Compound	Symmetry	Case	Functional	Remark	Result
CaF2	Fm-3m	Li migration by the vacancy mechanism, path: the lowest for long-range travel, on Ca's site, paired with a vacancy of Ca, charge -3	PBEsol	the pair may not be bound; not checked against measurements	lowest eigenvalue of the saddle-point elastic dipole tensor relative to the orientation-averaged ground state (positive for lattice expansion) -2.8 eV; intermediate principal component of the activation elastic dipole, saddle point minus orientation-averaged ground state (positive if it expands the crystal) 4.1 eV; maximum eigenvalue of the elastic dipole difference P_saddle − ⟨P_gs⟩, with ⟨ ⟩ the average over orientations (positive = expansive) 12.0 eV
Si(100)-(2×1), with one F on each dimer atom	-	etch step (*Si)2(*SiF)GeF → the surface without it + GeF2(g) (GeF2 leaving, with its neighbour's F; Ge in place of the reacting Si atom), 1.18 nm² cell	RPBE//r2SCAN+rVV10	r2SCAN+rVV10 missed its lab check on barriers; for the first to leave a perfect terrace; the products lie above the transition state; the saddle covers only part of the step	energy barrier 1.98 eV
amorphous InZnO_x (In/Zn = 1/3)	-	O atom (bonded to 4 Zn; 2.52 Å from the defect) at interstitial H (charge -1; as a hydroxyl; nearest metals Zn at 2.2 Å, Zn at 2.4 Å, Zn at 2.5 Å, Zn at 2.5 Å and Zn at 2.6 Å)	r2SCAN	such values missed their lab check; a learned potential made the glass; it may ionize in a larger cell; metals trap two of the electrons, and in HSE06 such forms are almost never as stable as charge +1	¹⁷O quadrupolar coupling constant C_Q 3.19 MHz; electric-field-gradient (EFG) asymmetry η 0.61
monoclinic hafnium oxide	-	Ta_Hf-Sr_Hf, charge -2, spin 1/2, about C1 symmetry, nucleus: Ta with 7 O at 1.94 to 2.29 Å, part of the defect and with the most spin	r2SCAN on HSE06 geometries	-	Voronoi atomic spin population ρ 0.629 electrons
substrate-free ZrO₂ film with a thickness of 6 cation layers, cut parallel to the (001) plane of the polar Pca21 crystal	-	c-polar, 1×2 cell, 2 OH⁻ on the +P face and 2 H⁺ on the −P face, 1 Ta-for-Zr and 1 N-for-O per 53 Å² cell, dopants in the surface cation layer at the +P end	LDA on r2SCAN+rVV10 geometries	not checked against measurements; includes a lasting rearrangement of the host; sensitive to the arrangement of H	E_vac offset change vs. undoped film (P+ face minus P− face) -0.15 eV
monoclinic P21/c HfO₂ co-doped with Sc (12.5%) and Mo (6.25%) on the cation sublattice	-	stress-free, Hf₂₆Sc₄Mo₂O₆₄ SQS supercell, one configuration	r2SCAN+rVV10	-	theoretical density 9.243 g/cm³; effective frequency of the polar lattice vibrations 340 cm⁻¹
amorphous oxide with a metal composition of In:Ga:Zn = 1:4:1	-	O atom (bonded to 1 In, 1 Ga and 2 Zn at 1.81 to 2.27 Å), defect-free, melt-quenched sample 4	HSE06 on r2SCAN geometries	such values missed their lab check; a learned potential made the glass	¹⁷O quadrupolar coupling constant C_Q 3.95 MHz
reaction Ru(C6H6)(tmm)* → Ru(CH2C(CH)CH2)(C6H6)* + H* on Ru(0001) precovered with 7.5 CO per nm²	-	1.59 nm² cell, tmm: trimethylenemethane	harmonic transition-state theory on rev-vdW-DF2	this method missed its lab check on clean surfaces' barriers; any barrier to entering the layer is left out; may be too fast, as any rise to the separated fragments isn't counted	base-10 logarithm of the reaction probability per incident gas molecule at 300 °C, if not blocked by the layer 0.0